monoclinic hafnia in P2_1/c, Sn_Hf-Y_Hf, lowest-energy configuration for each charge state
functional: HSEsol
remark: the supercell may bias an open shell's anisotropy; not checked against measurements
slope of the formation energy with tensile biaxial strain in the (001) plane (charge +1, Fermi level at the valence band top): -96 meV/%
slope of the formation energy with tensile strain under uniaxial stress along [100] (charge +1, Fermi level at the valence band top): -18 meV/%

sinoite (disilicon dinitride oxide), vanadium substitutional on Si, lowest-energy configuration for each charge state
functional: DFT-HSE06
remark: the supercell may bias an open shell's anisotropy; not checked against measurements
slope of the formation energy with tensile biaxial strain in the (001) plane (charge -1, Fermi level at the valence band top): -207 meV/%
slope of the formation energy with tensile strain under uniaxial stress along [100] (charge -1, Fermi level at the valence band top): -115 meV/%